First-principles data

formula; space group; system; functional; distance between Si and its nearest neighbor C in the +1 charge state [angstrom]; distance between Si and its nearest neighbor C in the 0 charge state [angstrom]; distance between Si and its nearest neighbor C in the -1 charge state [angstrom]; distance between Si and its nearest neighbor C in the -2 charge state [angstrom]
cubic C; Fd-3m, No. 227; point defect Si_i; hybrid DFT (HSE06); 1.70; 1.70; 1.64; 1.59